Formula & System & Functional & Remark & Result \\
\hline
gaseous TaO(OtBu)2 & name: bis(tert-butoxo)oxotantalum & ωB97M-V//ωB97X-D3(BJ) & not checked against measurements & adiabatic ionization energy (AIE) 6.95 eV \\
gaseous V(NtBu)Cl3 & name: (tert-butylimido)trichlorovanadium & r2SCAN-D4//ωB97X-D3(BJ) & not checked against measurements; the ion is at best metastable & adiabatic ionization energy (AIE) 9.16 eV \\
gaseous NbCl5(SMe2) & name: pentachloro(dimethyl sulfide)niobium & PBE0-D3(BJ)//ωB97X-D3(BJ) & not checked against measurements; DFT may falsely share the charge between the ion's pieces & adiabatic IP (cation fragments into a weakly bound complex) 8.66 eV \\
gaseous VCl2(NiPr2) & name: dichloro(diisopropylamido)vanadium & ωB97M-V//ωB97X-D3(BJ) & not checked against measurements; a ground state's spin is unsure & adiabatic ionisation energy to the rearranged cation 7.89 eV \\
gaseous WCl5(NEt2) & name: pentachloro(diethylamido)tungsten & PBE0-D3(BJ)//ωB97X-D3(BJ) & not checked against measurements; the ion is at best metastable & adiabatic ionization energy (AIE) 8.46 eV \\
gaseous CoCp(C2Me2) & name: (2-butyne)(cyclopentadienyl)cobalt & ωB97M-V//ωB97X-D3(BJ) & not checked against measurements; a ground state's spin is unsure & adiabatic ionization energy (AIE) 6.52 eV; electron affinity (vertical) 0.30 eV; adiabatic electron affinity 0.62 eV \\
gaseous PMe(OiPr) & name: isopropoxo(methyl)phosphorus & ωB97M-V//ωB97X-D3(BJ) & not checked against measurements & adiabatic ionization energy (AIE) 6.80 eV \\
gaseous AlMe(iPr-amd) & name: (N,N'-diisopropylacetamidinato)(methyl)aluminium & ωB97M-V//ωB97X-D3(BJ) & not checked against measurements & adiabatic ionization energy (AIE) 4.61 eV \\
gaseous AsMe(NHtBu) & name: (tert-butylamido)(methyl)arsenic & ωB97M-V//ωB97X-D3(BJ) & not checked against measurements & adiabatic ionization energy (AIE) 6.31 eV \\
gaseous Se(NH2)(NEt2) & name: amido(diethylamido)selenium & ωB97M-V//ωB97X-D3(BJ) & not checked against measurements; the ion is at best metastable & adiabatic ionization energy (AIE) 7.24 eV; adiabatic electron affinity -0.13 eV; VDE (anion) 1.58 eV \\
gaseous SiF2(NiPr2) & name: (diisopropylamido)difluorosilicon & r2SCAN-D4//ωB97X-D3(BJ) & not checked against measurements; the ion is at best metastable & adiabatic ionization energy (AIE) 6.79 eV \\
gaseous CrO(OiPr)2 & name: diisopropoxooxochromium & ωB97M-V//ωB97X-D3(BJ) & not checked against measurements & adiabatic ionization energy (AIE) 8.21 eV \\
gaseous COBr2 & name: carbonyl bromide & r2SCAN-D4//ωB97X-D3(BJ) & not checked against measurements; this method's vertical and adiabatic electronic energies are in an impossible order, so at least one is poor & adiabatic IP (cation fragments into a weakly bound complex) 10.68 eV \\
gaseous Co(C2Me2) & name: (2-butyne)cobalt & ωB97M-V//ωB97X-D3(BJ) & not checked against measurements; a ground state's spin is unsure & adiabatic ionization energy (AIE) 5.57 eV \\
gaseous Pt(vtms)(CO) & name: carbonyl(vinyltrimethylsilane)platinum & ωB97M-V//ωB97X-D3(BJ) & not checked against measurements & adiabatic ionization energy (AIE) 7.79 eV \\
gaseous Fe(allyl)2 & name: bis(allyl)iron & ωB97M-V//ωB97X-D3(BJ) & not checked against measurements; unsure, as CCSD(T) disagrees & adiabatic ionisation energy to the rearranged cation 6.28 eV \\
gaseous GaCl2(NiPr2) & name: dichloro(diisopropylamido)gallium & B2GP-PLYP-D3(BJ)//ωB97X-D3(BJ) & not checked against measurements; the ion is at best metastable & adiabatic ionization energy (AIE) 7.89 eV \\
gaseous SMe & name: methanethiyl radical & ωB97M-V//ωB97X-D3(BJ) & not checked against measurements & adiabatic ionisation energy to the rearranged cation 7.86 eV \\